{"formula": "CdZn6Se7", "sg": "R3m", "case": "(0001) biaxial strain, ε = +1.5%", "xc": "r²SCAN+D3(BJ)", "harmonic mean of the directional hole effective masses [m₀]": 0.438, "total energy per atom referenced to zero strain [meV atom⁻¹]": 3.961, "mean in-plane stress (negative in compression) [GPa]": 1.798}
{"formula": "monoclinic As2Te3", "case": "+3% axial strain in the [001] direction", "xc": "rev-vdW-DF2", "remark": "doubtful: the gap is so narrow that the bands may be inverted", "harmonic mean of the directional hole effective masses [m₀]": 0.144, "experimental value": "unstrained As2Te3 (C2/m): hole mass = 0.5 m_e"}
{"formula": "ScTaO4", "sg": "P2_1", "case": "shear strain of +3% between the [100] and [010] directions", "xc": "r2SCAN", "remark": "doubtful", "harmonic mean of the directional hole effective masses [m₀]": 3.385}
{"formula": "PbMgS2", "sg": "Pmmn", "xc": "LDA", "harmonic mean of the directional hole effective masses [m₀]": 0.361}
{"formula": "Zn5SeTe4", "sg": "I-4", "xc": "WC", "harmonic mean of the directional hole effective masses [m₀]": 0.187}
{"formula": "Kr", "sg": "Im-3m", "xc": "r²SCAN+D3(BJ)", "remark": "doubtful", "harmonic mean of the directional hole effective masses [m₀]": 2.153}
{"formula": "GaScO3", "sg": "Cmcm", "xc": "r2SCAN", "harmonic mean of the directional hole effective masses [m₀]": 1.293}
{"formula": "YLuC3N6", "sg": "Cm", "xc": "r2SCAN", "remark": "doubtful", "harmonic mean of the directional hole effective masses [m₀]": 1.496}
{"formula": "Ag2HfSe3", "sg": "Cmc2_1", "xc": "PBEsol", "harmonic mean of the directional hole effective masses [m₀]": 0.497}
{"formula": "C26H34N4", "sg": "P-1", "case": "at 1 GPa", "xc": "r²SCAN+D3(BJ)", "remark": "doubtful: the cell isn't fully relaxed", "harmonic mean of the directional hole effective masses [m₀]": 1.459}
{"formula": "Sc2InGaO6", "sg": "R3", "case": "+0.75% uniaxial strain along [11-20]", "xc": "r2SCAN", "remark": "doubtful", "harmonic mean of the directional hole effective masses [m₀]": 2.043}
{"formula": "YInS3", "sg": "Cmc2_1", "xc": "r2SCAN", "harmonic mean of the directional hole effective masses [m₀]": 0.643}